compound & space group & theory & result \\
\hline
MnI2·4H2O & No. 83 & r2SCAN with spin-orbit coupling in second variation & μ_orb of the most magnetic atom (r2SCAN) 0.011 μB \\
CsBiHg2Br6 & Pc & r2SCAN+rVV10 & net magnetic moment μ 0.0 μB/atom \\